Calculated properties

Compound  Space group  Method  Remark  Bulk over shear modulus  Longitudinal sound speed [km/s]  Transverse sound speed [km/s]  Mean sound speed [km/s]  Debye temperature [K]  Minimum lattice thermal conductivity [W/(m K)]
bismuth copper oxide BiCuO₃  Pnma  r²SCAN  -  1.29  3.50  2.16  2.38  291  0.73
Mg-Cu-In compound MgCu₂In  P6₃/mmc  r²SCAN  metallic, and in good metals electrons carry most of the heat  1.99  4.69  2.57  2.87  335  0.84